HISS predicts that the (100) surface of V2AgO6 [P-1] (13.8 Å film) has a theoretical E$_{g}$ of 2.44 eV.
GAM gives Sc substituting for Hf in HfSnO4 [I-4m2] (1 in 5) a net spin magnetisation per cell of 1 μB and a largest on-site spin moment of 0.093 μB.
PBEsol+DMFT predicts that a neutral vacancy on the platinum sublattice (V$_{\mathrm{Pt}}$) (next to 4 Ni and 8 Pt) in NiPt$_{6}$Cr [P4/mmm, No. 123] (32-atom simulation cell) has a largest lasting magnetic moment of any d shell in the paramagnetic regime of 3.468 μB and a largest instantaneous d-electron local moment of 3.726 μB.
rVV10 gives BiSrSe$_{2}$F [P4/nmm, No. 129] a cell volume per atom of 26.0 Å³ per atom.
DFT (PBEsol) gives a sulfur substitutional on oxygen (S$_{\mathrm{O}}$) in CoUBa$_{2}$O$_{6}$ [Fm$\bar{3}$m, No. 225] (sublattice concentration 1/24) a net spin magnetisation per cell of 8.102 μB and a largest on-site spin moment of 2.261 μB.
DFT (PBEsol) predicts that Ag$_{2}$HgBr$_{4}$ (silver tetrabromomercurate) [I$\bar{4}$, No. 82] has a bulk modulus B of 12 GPa.
r2SCAN meta-GGA gives a platinum substitutional on gold (Pt$_{\mathrm{Au}}$) in Au$_{2}$Nb [P6/mmm, No. 191] (Pt doping level: 3.12%) (remark: doubtful: the cells may differ in a second way, such as a distortion that only some of them made, so their differences needn't come from the stated change) a mean density of states in a window of roughly ±0.4 eV centred on E$_{F}$ of 0.338 states/eV per atom.
r²SCAN+D4 predicts that a neutral magnesium-on-zinc antisite (Mg$_{\mathrm{Zn}}$) in ZnMg$_{3}$Ca$_{2}$ [P6$_{3}$/mmc, No. 194] (36-atom simulation cell) has a mean density of states in a window of roughly ±0.4 eV centred on E$_{F}$ of 0.545 states/eV per atom.
HSE06 hybrid DFT predicts that a HgAg$_{2}$GeS$_{3}$Se(010) slab [Cm, No. 8] (15.9-Å-thick slab) has a theoretical minimum direct band gap of 1.688 eV.
HISS+SOC predicts that SnIn$_{2}$Rh$_{2}$ [P4/mbm, No. 127] has a mean density of states in a window of roughly ±0.2 eV centred on E$_{F}$ of 0.331 states/eV per atom.
r2SCAN meta-GGA gives MgCs$_{2}$I$_{4}$ [I4/mmm, No. 139] a hole eff. mass (directional harmonic avg.) of 0.936 m0.
r²SCAN+rVV10 gives Pd substituting for Si in A15 Mo3Si [Pm-3n] (1 in 8) a substitution energy E$_{sub}$ of 1.48 eV.
r²SCAN+D4 gives a mercury substitutional on silver (Hg$_{\mathrm{Ag}}$) in KAgF$_{4}$ (potassium tetrafluoroargentate(III)) [I4/mcm, No. 140] (sublattice concentration 1/4) a net spin magnetisation per cell of 1 μB and a largest on-site spin moment of 0.353 μB.
r2SCAN meta-GGA predicts that the (11-20) surface of YAlCO [R-3m] (6.9 Å film) has an EA of 1.82 eV.
r2SCAN meta-GGA gives an In$_{5}$PAs$_{4}$(100) slab [I4/mmm, No. 139] (4.0-Å-thick slab) a mean density of states in a window of roughly ±0.2 eV centred on E$_{F}$ of 0.275 states/eV per atom.
r2SCAN meta-GGA gives CuAl$_{3}$W$_{10}$Ti$_{2}$ [Fmm2, No. 42] a theoretical E$_{g}$ of 0.00 eV.
r2SCAN meta-GGA gives an Au$_{3}$Mn(100) slab [I4/mmm, No. 139] (8.0-Å-thick slab) a near-E$_{F}$ spin polarization of -35.61 % and a largest on-site spin moment of 4.548 μB.
DFT (PBEsol) gives an antimony substitutional on selenium (Sb$_{\mathrm{Se}}$) in a sheet of In$_{2}$S$_{2}$Se (Sb doping level: 25%) (remark: doubtful) a net spin magnetisation per cell of 0.333 μB and a largest on-site spin moment of 0.097 μB.
r2SCAN meta-GGA gives a magnesium substitutional on strontium (Mg$_{\mathrm{Sr}}$) in Ca$_{3}$Sr$_{2}$Ba [P4/mmm, No. 123] (sublattice concentration 1/8) a lattice parameter along the a axis of 4.639 Å, a lattice parameter c of 13.91 Å, an average of the 14 shortest interatomic distances from the doping site of 4.069 Å and a relative change in volume per atom of -2.729 %.
r2SCAN meta-GGA gives BAl$_{2}$InSb$_{2}$As$_{2}$ [P2, No. 3] a mixing enthalpy with respect to Cmm2 BAl$_{3}$Sb$_{2}$As$_{2}$ and Cmm2 BIn$_{3}$Sb$_{2}$As$_{2}$ of 12.38 meV/atom.
HSE06 hybrid DFT gives the (010) surface of Cs2Zn2STe2 [C2/m] (11.0 Å film) an E$_{vac}$ − E$_{VBM}$ of 4.91 eV.
r2SCAN meta-GGA predicts that a (001) film of Pb2RuBiO6 (about 8 Å thick (on the ordered crystal's own axes)) (remark: not the ground state) has an E$_{vac}$ − E$_{VBM}$ of 4.46 eV.
r²SCAN+D3(BJ) gives a neutral sulfur-on-antimony antisite (S$_{\mathrm{Sb}}$) (next to 2 S and 4 Te) in Sb$_{2}$STe$_{2}$ [P$\bar{1}$, No. 2] (30-atom host supercell, chemical potentials taken from the elemental phases) an E$_{form}$ of 0.89 eV.
r²SCAN+rVV10 gives the (010) surface of V5Mn6Ge [Cmmm] (6.0 Å film) (remark: doubtful) an electron work function of 4.71 eV.
r2SCAN meta-GGA gives a Ni$_{3}$W$_{4}$(010) slab [Cm, No. 8] (4.0-Å-thick slab) an average nearest-neighbor distance ⟨d$_{NN}$⟩ of 2.422 Å, a separation of the film's two opposite outermost atomic planes of 2.473 Å and a shortest interatomic distance of 2.302 Å.
HSE06 hybrid DFT gives a neutral O vacancy (site 4 of 5) in Sc2AlNbO7 [Cm] (33-atom cell) a mean outward displacement of first-shell atoms from the defect site of -0.012 Å and a maximum atomic displacement in the host lattice of 0.188 Å.
DFT (PBEsol) predicts that a Zn$_{3}$Cd$_{2}$S$_{3}$Se$_{2}$(100) slab [Imm2, No. 44] (6.0-Å-thick slab) has an EA of 3.93 eV.
r2SCAN meta-GGA predicts that a tungsten substitutional on titanium (W$_{\mathrm{Ti}}$) (site 3 of 3) in Ti$_{5}$B$_{6}$ [Cmmm, No. 65] (sublattice concentration 1/20) (remark: doubtful: the average over energy may be far from the value at the Fermi level itself, and can even change the other way) has a mean density of states in a window of roughly ±0.4 eV centred on E$_{F}$ of 0.392 states/eV per atom.
r²SCAN+rVV10 gives a CrMo$_{4}$(110) slab [I4/m, No. 87] (14.6-Å-thick slab) an electron work function of 4.07 eV.
mBEEF gives a (001)-oriented film of VHfO$_{4}$ (~10 Å thick ({110} of the parent tetragonal lattice), outermost O replaced by Se) a largest on-site spin moment of 1.817 μB.
DFT (PBEsol) gives Ga substituting for In in chalcopyrite CuInS2 [I-42d] (25% Ga) a theoretical occupied-unoccupied gap of 0.173 eV.
BLYP gives Pb$_{7}$S$_{5}$SeTe [Imm2, No. 44] (remark: doubtful: it includes the strain energy of another functional's geometry) a formation energy from the elements of -0.54 eV/atom.